Simulation summary

| compound | symmetry | case | method | result |
|---|---|---|---|---|
| C$_4$NTi$_4$W | No. 166 | - | DFT-HSE06 | average DOS within approximately ±0.2 eV of the Fermi level 0.252 states/eV per atom |
| ScGaN2 | P-3m1 | - | MACE-MPA-0 (machine-learned potential) | formation enthalpy -0.96 eV/atom |
| Sr-Li-Ni compound SrLi$_2$Ni | No. 63 | on the lattice of SrLi2Pd | DFT-r2SCAN | average nearest-neighbor distance ⟨d$_{NN}$⟩ 2.785 Å; Ni-site bond length averaged over the 6 nearest neighbours 2.683 Å |
| Hf-Zn-In-Pb compound Hf$_6$Zn$_4$InPb | No. 139 | - | HSEsol | computed bandgap 0.00 eV |